second transition state in the aqueous cleavage of the Si-Si bond of Si(OH)3-Si(SiH3)(GeH3)2 (a cluster model of SiGe) by HF2⁻, 3 further explicit waters, etchant at 1 mol/L, associative path; at this point: Si-Si breaks by ωB97M-V/SMD//B3LYP-D4 -> Wiberg bond order (WBO) of the silicon–silicon bond to the leaving group 0.46, net atomic charge of the silicon centre from intrinsic atomic orbitals 1.79 e, charge of the departing Si atom in the intrinsic atomic orbital basis -0.37 e
third intermediate in the aqueous cleavage of the Si-Si bond of SiH2(NH2)-SiH3 (a cluster model of silicon-rich nitride) by F⁻, 3 further explicit waters, etchant at 1 mol/L, associative path; at this point: adduct by ωB97M-V/SMD//B3LYP-D4 -> Wiberg bond order (WBO) of the silicon–silicon bond to the leaving group 0.80, net atomic charge of the silicon centre from intrinsic atomic orbitals 1.03 e, charge of the departing Si atom in the intrinsic atomic orbital basis 0.17 e
second transition state in the aqueous cleavage of the Si-Si bond of Si(OH)3-Si(OH)3 (a cluster model of silicon) by F⁻, 3 further explicit waters, etchant at 1 mol/L, associative path; at this point: Si-Si breaks by ωB97M-V/SMD//B3LYP-D4 -> Wiberg bond order (WBO) of the silicon–silicon bond to the leaving group 0.31, net atomic charge of the silicon centre from intrinsic atomic orbitals 1.83 e, charge of the departing Si atom in the intrinsic atomic orbital basis 0.98 e
the third transition state in the aqueous cleavage of the Si-Si bond of SiF3-Si(SiH3)(GeH3)2 (a cluster model of SiGe) by F⁻, 3 further explicit waters, etchant at 1 mol/L, associative path; at this point: Si-Si breaks and H transfer by ωB97M-V/SMD//B3LYP-D4 -> Wiberg bond order (WBO) of the silicon–silicon bond to the leaving group 0.08, net atomic charge of the silicon centre from intrinsic atomic orbitals 2.05 e, charge of the departing Si atom in the intrinsic atomic orbital basis -0.43 e
intermediate in the aqueous oxidation of the Si-Si bond of SiH3-SiH3 (a cluster model of silicon) by H2O2, 4 further explicit waters, etchant at 1 mol/L, multistep oxidation; at this point: with the bond whole by ωB97M-V/SMD//B3LYP-D4 -> Wiberg bond order (WBO) of the silicon–silicon bond to the leaving group 0.99, net atomic charge of the silicon centre from intrinsic atomic orbitals 0.34 e, charge of the departing Si atom in the intrinsic atomic orbital basis 0.48 e
fourth intermediate in the aqueous oxidation of the Si-Si bond of SiF3-SiF3 (a cluster model of silicon) by peracetic acid, 3 further explicit waters, etchant at 1 mol/L, multistep oxidation; at this point: with the bond whole by ωB97M-V/SMD//B3LYP-D4 -> Wiberg bond order (WBO) of the silicon–silicon bond to the leaving group 0.78, net atomic charge of the silicon centre from intrinsic atomic orbitals 1.56 e, charge of the departing Si atom in the intrinsic atomic orbital basis 1.62 e
second transition state in the aqueous oxidation of the Si-Si bond of Si(OH)F-Si on an edge of a ten-atom cage cut from silicon and capped with H, as on a (100) face (a cluster model of silicon) by H2O2 with HF, 3 further explicit waters, etchant at 1 mol/L, its parts already together, multistep oxidation; at this point: Si-O forms, Si-Si breaks, O-O breaks and H transfer by ωB97M-V/SMD//B3LYP-D4 -> Wiberg bond order (WBO) of the silicon–silicon bond to the leaving group 0.68, net atomic charge of the silicon centre from intrinsic atomic orbitals 1.28 e, charge of the departing Si atom in the intrinsic atomic orbital basis -0.06 e
the third transition state in the aqueous oxidation of the Si-Si bond of Si(OH)3-Si(GeH3)3 (a cluster model of SiGe) by peracetic acid, 3 further explicit waters, etchant at 1 mol/L, multistep oxidation; at this point: Si-O forms, Si-Si breaks, O-O breaks and H transfer by ωB97M-V/SMD//B3LYP-D4 -> Wiberg bond order (WBO) of the silicon–silicon bond to the leaving group 0.68, net atomic charge of the silicon centre from intrinsic atomic orbitals 1.61 e, charge of the departing Si atom in the intrinsic atomic orbital basis -0.09 e
the first intermediate in the aqueous cleavage of the Si-Si bond of Si(OH)3-Si(OH)3 (a cluster model of silicon) by HF, 3 further explicit waters, etchant at 1 mol/L, associative path; at this point: adduct by ωB97M-V/SMD//B3LYP-D4 -> Wiberg bond order (WBO) of the silicon–silicon bond to the leaving group 0.79, net atomic charge of the silicon centre from intrinsic atomic orbitals 1.50 e, charge of the departing Si atom in the intrinsic atomic orbital basis 1.41 e, Si–F Wiberg index for the newly created bond 0.41
second transition state in the aqueous cleavage of the Si-Si bond of Si(SiH$_3$)F$_2$-SiH$_3$ (a cluster model of silicon) by HF$_2$⁻, 4 further explicit waters, etchant at 1 mol/L, associative path; at this point: Si-F forms and H transfer by ωB97M-V/SMD//B3LYP-D4 -> Wiberg bond order (WBO) of the silicon–silicon bond to the leaving group 0.86, net atomic charge of the silicon centre from intrinsic atomic orbitals 1.27 e, charge of the departing Si atom in the intrinsic atomic orbital basis 0.24 e, Wiberg bond index (WBI) for the incipient Si–F bond 0.17
intermediate in the aqueous oxidation of the Si-Si bond of Si(OH)3-Si(SiH3)(GeH3)2 (a cluster model of SiGe) by HO2⁻, 3 further explicit waters, etchant at 1 mol/L, multistep oxidation; at this point: adduct by ωB97M-V/SMD//B3LYP-D4 -> Wiberg bond order (WBO) of the silicon–silicon bond to the leaving group 0.77, net atomic charge of the silicon centre from intrinsic atomic orbitals 1.58 e, charge of the departing Si atom in the intrinsic atomic orbital basis -0.19 e
first intermediate of the wet-etch step in which aqueous HF$_2$⁻ breaks the Si-Si bond of Si(SiH$_3$)F$_2$-SiH$_3$ (cluster model of silicon), 2 further explicit waters, etchant at 1 mol/L, associative path; at this point: adduct by ωB97M-V/SMD//B3LYP-D4 -> Wiberg bond order (WBO) of the silicon–silicon bond to the leaving group 0.92, net atomic charge of the silicon centre from intrinsic atomic orbitals 1.21 e, charge of the departing Si atom in the intrinsic atomic orbital basis 0.32 e
second transition state in the aqueous cleavage of the Si-Si bond of SiH3-SiH3 (a cluster model of silicon) by HF, 2 further explicit waters, etchant at 1 mol/L, associative path; at this point: Si-Si breaks and H transfer by ωB97M-V/SMD//B3LYP-D4 -> Wiberg bond order (WBO) of the silicon–silicon bond to the leaving group 0.63, net atomic charge of the silicon centre from intrinsic atomic orbitals 0.81 e, charge of the departing Si atom in the intrinsic atomic orbital basis 0.01 e
second intermediate in the aqueous cleavage of the Si-Si bond of SiH(NH2)2-SiH3 (a cluster model of silicon-rich nitride) by water, 3 further explicit waters, in pure water, associative path; at this point: adduct by ωB97M-V/SMD//B3LYP-D4 -> Wiberg bond order (WBO) of the silicon–silicon bond to the leaving group 0.92, net atomic charge of the silicon centre from intrinsic atomic orbitals 1.14 e, charge of the departing Si atom in the intrinsic atomic orbital basis 0.30 e, Si–O Wiberg index for the newly created bond 0.79
second transition state of Si-Si bond rupture in SiF$_3$-SiH$_2$OH, modelling silicon, by F⁻(aq), 3 further explicit waters, etchant at 1 mol/L, associative path; at this point: Si-O forms, Si-Si breaks and H transfer by ωB97M-V/SMD//B3LYP-D4 -> Wiberg bond order (WBO) of the silicon–silicon bond to the leaving group 0.20, net atomic charge of the silicon centre from intrinsic atomic orbitals 1.98 e, charge of the departing Si atom in the intrinsic atomic orbital basis 0.17 e, Wiberg bond index (WBI) for the incipient Si–O bond 0.61
the second transition state in the aqueous cleavage of the Si-Si bond of Si(OH)3-Si(SiH3)3 (a cluster model of silicon) by OH⁻, 3 further explicit waters, etchant at 1 mol/L, associative path; at this point: Si-Si breaks by ωB97M-V/SMD//B3LYP-D4 -> Wiberg bond order (WBO) of the silicon–silicon bond to the leaving group 0.47, net atomic charge of the silicon centre from intrinsic atomic orbitals 1.74 e, charge of the departing Si atom in the intrinsic atomic orbital basis -0.43 e